Task: estimate the MACE-MPA-0 (machine-learned potential) result for Sr₄BiSbBr₂ in No. 11.
Answer: E_f -1.47 eV atom⁻¹

Task: estimate the DFT-PBEsol result for MnCu3Te4 in P-43m.
Answer: E_f -0.07 eV atom⁻¹

Task: estimate the SG4 result for Ba₃AsPS₈ in No. 156 (remark: doubtful: it includes the strain energy of another functional's geometry).
Answer: E_f -1.15 eV atom⁻¹

Q: What does DFT (r2SCAN) give for MgAl₂Nb₆C₃ in No. 8?
A: The E_f is -0.54 eV atom⁻¹.